Simulation summary

DFT (r2SCAN) gives B3 Be3 F4 Na1 O9 Sr3 (space group R3m) a shear modulus of 31.8 GPa, a Young's modulus of 84.5 GPa, a Poisson ratio of 0.33, a density of 3.52 g/cm³, a hydrostatic bulk modulus of 82.5 GPa and a universal anisotropy index of 0.95.